DFT results

Formula  System  Theory  Remark  Shortest bond from adsorbate Ga to surface Ta [Å]  Shortest bond from adsorbate Cl to surface Ta [Å]  Largest change in Ga-Cl bond length on adsorption [Å]
GaCl<sub>3</sub> adsorbate on a distorted, bare cubic TaN(100) slab  undissociated, 0.65 molecules/nm²  r²SCAN+rVV10  partly dissociated, with a bond stretched by over 18%; the thin slab distorts; the surface is metastable, as it has a lower form; at best metastable, as a reacted form is lower in r2SCAN+rVV10  2.66  2.49  0.462